Computed values

1. amorphous HfO2 with 6.7 OH per nm², surface O atom (bonded to 2 H and Hf; donating an H bond to O; 1.1 Å below the adsorbate-free surface's top heavy atom) beside intact adsorbed NbCl5, coverage 0.84 per nm²: r2SCAN+rVV10 (remark: one small patch, and a learned potential made the glass; a bond of the surface opens) shortest O–H bond 0.96 angstrom, longest O–H bond length 1.02 angstrom, O–Hf bond length 2.18 angstrom, H···O distance of the donated hydrogen bond 1.48 angstrom
2. hydroxylated wurtzite ZnO(0001) (5.6 bridging OH/nm²), surface O atom (bonded to 2 H and Zn; donating 2 H bonds to O; 0.6 Å above the adsorbate-free surface's top heavy atom) beside reacted HCOOH (split into OH (on Zn) and CHO (on O and Zn)), areal coverage of 0.92 per square nanometer: r2SCAN+rVV10 (remark: the slab has an unscreened polarization field; other products may be lower) shortest O–H bond 0.98 angstrom, longest O–H bond length 1.01 angstrom, O–Zn bond length 2.07 angstrom, minimum d(H···A) for hydrogen bonds donated to O 1.62 angstrom